orthorhombic Y<sub>2</sub>Rh<sub>2</sub>IrAuHg<sub>2</sub> (Pmmm) was studied in r²SCAN+rVV10, where its V/N equals 18.1 Å3/atom. Within r²SCAN+U, monoclinic CuNiO<sub>2</sub> (C2/m) is found to have a calculated min. direct gap of 1.59 eV. Within r²SCAN+rVV10, CaPb2SnTe2Se2 (P4/mmm) is found to have a ρ<sub>calc</sub> of 6.70 g/cc, a decomposition energy (negative if stable) of 83 meV atom⁻¹, a cohesive energy (E<sub>coh</sub>) of 3.65 eV/atom and an electronic density of states at the Fermi level N(E<sub>F</sub>) of 0.01 per eV per atom. Within r²SCAN+U, orthorhombic Ti<sub>2</sub>WO<sub>6</sub> (Pmn2<sub>1</sub>) is found to have a magnetic moment of 0.00 Bohr magnetons per atom. tetragonal MgSi<sub>7</sub>As<sub>2</sub> (I-4m2) was studied in r²SCAN+rVV10, where its ρ<sub>calc</sub> equals 2.89 g/cc, its decomposition energy (negative if stable) equals 43 meV atom⁻¹ and its cohesive energy (E<sub>coh</sub>) equals 4.29 eV/atom. Within r²SCAN+rVV10, rhombohedral PdPb<sub>2</sub>Se (R-3m) is found to have an incompressibility of 65 GPa. Within r²SCAN, monoclinic Ga<sub>5</sub>TiO<sub>4</sub> (P2<sub>1</sub>/c) is found to have an E<sub>f</sub> of -1.64 eV/atom. Within anisotropic Eliashberg theory in r²SCAN, Hf5NbC6 (C2/m) is found to have an anisotropic Eliashberg T<sub>c</sub> (r2SCAN) of 0.1 K. Within r²SCAN, tetragonal Th<sub>2</sub>FeC<sub>2</sub> (I4/mmm) is found to have an E<sub>f</sub> of -0.37 eV/atom. Within r²SCAN, orthorhombic TaSi (Pnma) is found to have a V/N of 15.4 Å3/atom. Within r²SCAN+U, triclinic NaCoTaO<sub>4</sub> (P1) (remark: the magnetic order is undecided) is found to have a magnetic moment of 0.14 Bohr magnetons per atom. ScHf3N5 (P-1) was studied in r²SCAN, where its E<sub>f</sub> equals -1.87 eV/atom. cubic ErMn<sub>7</sub>O<sub>12</sub> (Im-3) was studied in r²SCAN+U, where its E<sub>f</sub> equals -2.25 eV/atom. orthorhombic Pd<sub>3</sub>Ge<sub>2</sub> (Cmcm) was studied in r²SCAN, where its calculated energy gap equals 0.00 eV. Within r²SCAN, orthorhombic In<sub>3</sub>W<sub>2</sub>O<sub>10</sub> (I222) is found to have a magnetic moment of 0.00 Bohr magnetons per atom. Within r²SCAN, monoclinic HfSi<sub>2</sub>N<sub>4</sub> (C2/c) is found to have a calculated energy gap of 2.54 eV.